Simulation summary

Q: What does r2SCAN+rVV10 give for a T-phase (P42/nmc) ZrO<sub>2</sub> (100) film with 10 layers of metal ions and vacuum on both sides (indices in the a, b, c = 3.6, 3.6, 5.2 Å setting, adsorbate-free) (remark: not checked against measurements; it may have no barrier to the lower form; only metastable; the k-mesh can miss a band edge)?
A: The energy from the valence band maximum to the vacuum level (average of both surfaces) is 6.17 eV, the electron affinity χ (two-surface average) is 2.60 eV and the theoretical bandgap energy (counting any surface states) is 3.6 eV.

Q: What does one-shot HSE06 on r2SCAN+rVV10 orbitals and geometries give for a slab model of the antipolar orthorhombic Pbca HfO<sub>2</sub> (211) surface (free-standing, 2 cation layers) (indices in the a, b, c = 10.0, 5.2, 5.0 Å setting, adsorbate-free) (remark: this method missed its lab check; the k-mesh can miss a band edge)?
A: The ionization energy (IE) from the bulk VBM to the mean vacuum level of the two faces is 8.23 eV.

Task: estimate the r2SCAN+rVV10 result for a free-standing (111) slab of polar orthorhombic (Pca21) Hf<sub>0.5</sub>Zr<sub>0.5</sub>O<sub>2</sub> with 2 cation layers (P along c, Hf and Zr ordered on alternate planes, F substituted for 4 O per 45 Å² on each face, 2 F per O removed) (remark: not checked against measurements; it may have no barrier to the lower form; only metastable; the k-mesh can miss a band edge).
Answer: IE (positive polar face) 9.43 eV, ionization energy (IE) at the face with negative polarization charge 9.86 eV, electron affinity (positive polarization face) 4.97 eV, χ (P⁻ surface) 5.40 eV and theoretical bandgap energy (counting any surface states) 4.5 eV